First-principles data

Within r2SCAN+U, CuMnV₄O₁₂ in C2, monoclinic is found to have a zz component of the Cu electric-field-gradient tensor in its principal axis system of -19.0 ×10²¹ V/m², a ηQ(Cu) of 0.06, a magnitude of e²qQ/h at the Cu site of 101 MHz, a highest NQR transition frequency for Cu of 50.6 MHz, a zz component of the Mn electric-field-gradient tensor in its principal axis system of 5.51 ×10²¹ V/m² and a ηQ(Mn) of 0.25. Cs₃UF₈ in P6₃mc, hexagonal was studied in r2SCAN+U, where its U–F nearest-neighbor distance equals 2.12 angstrom and its Cs–F nearest-neighbor distance equals 2.99 angstrom. Within r²SCAN, Na₂Pb(SeO₄)₂ in R3̄m, rhombohedral is found to have a splitting of the top two valence bands of 0.66 eV. Within r²SCAN, Ba₃Pd₂Au₃ in Cmcm, orthorhombic is found to have a σ_abs/V for a small spherical nanoparticle in water at λ = 400–700 nm of 23 μm²/μm³ and a σ_abs/V for a small spherical nanoparticle in water at λ = 700–1350 nm of 9.3 μm²/μm³. Within r2SCAN shifted to the HSE06 gap, Rb₄Au₂O in I4/mmm, tetragonal is found to have a computed blueshift of the absorption onset from the bandgap of 0.10 eV, a direct absorption onset at α = 10 μm⁻¹ of 2.57 eV, a direct-transition absorption coefficient α(589 nm) of 4.9 per μm and a maximum theoretical PV efficiency for a 0.5-micrometer-thick absorber (direct absorption only) of 28.2 %. Within r²SCAN, Co₄Ni₇Cu in P3̄m1, trigonal is found to have a V/N of 11 Å3/atom. Within r²SCAN, SrAg2Zn3 in P6/mmm is found to have a density of states at the Fermi energy of 0.44 per eV per atom. Ca₃InN₃ in P6₃/m, hexagonal was studied in r²SCAN, where its zz component of the Ca electric-field-gradient tensor in its principal axis system equals 4.69 ×10²¹ V/m², its ηQ(Ca) equals 0.22, its magnitude of e²qQ/h at the Ca site equals 4.62 MHz, its highest NQR transition frequency for Ca equals 0.986 MHz, its zz component of the In electric-field-gradient tensor in its principal axis system equals 32.9 ×10²¹ V/m² and its ηQ(In) equals 0.00. Within r²SCAN, Rh₆B₃As in P2₁/m, monoclinic is found to have a zz component of the As electric-field-gradient tensor in its principal axis system of 5.62 ×10²¹ V/m², a ηQ(As) of 0.71, a magnitude of e²qQ/h at the As site of 42.3 MHz and a highest NQR transition frequency for As of 22.8 MHz. Within r²SCAN, SrBeNpN₃ in P2₁/m, monoclinic is found to have a me* of 1.90 m₀. Ti₂Mo₃Si₃ in Ibam, orthorhombic was studied in r²SCAN, where its Fermi-level DOS projected onto Ti 3d orbitals (per eV per Ti atom) equals 0.79, its Fermi-level DOS projected onto Mo 4d orbitals (per eV per Mo atom) equals 0.70 and its Fermi-level DOS projected onto Si 3p orbitals (per eV per Si atom) equals 0.12. Within r²SCAN, HfCo₂Cu in P4/mmm, tetragonal is found to have an average Bader volume of Hf of 12.1 Å³, an average Bader volume of Co of 13.1 Å³ and an average Bader volume of Cu of 12.9 Å³. AgBi2CuSe4 in Pmn21 was studied in r2SCAN shifted to the HSE06 gap with spin–orbit coupling, where its refractive index at 589 nm for light polarized along a equals 3.11, its real part of the refractive index for E ∥ b at 589 nm equals 3.40 and its RI at 589 nm (along c) equals 3.63. Within r²SCAN, ReAl₁₂ in Im3̄, cubic is found to have an average Bader volume of Re of 43.6 Å³ and an average Bader volume of Al of 13.8 Å³. Within r2SCAN+rVV10, LaSnOTe2 in P4/nmm is found to have an Im ε_inter at ħω = 0.5 eV of 1.7, an Im ε_inter at ħω = 0.75 eV of 1.9, an Im ε_inter at ħω = 1 eV of 5.6, an Im ε_inter at ħω = 1.25 eV of 4.7, an Im ε_inter at ħω = 1.5 eV of 3.0 and an Im ε_inter at ħω = 2 eV of 5.7. Within r2SCAN+rVV10, InGaAl₂Br₈ in P3̄m1, trigonal is found to have a convex hull distance ΔE_hull of 75 meV per atom, a cohesive energy of 3.09 eV per atom and a ρ of 3.14 g/cm^3.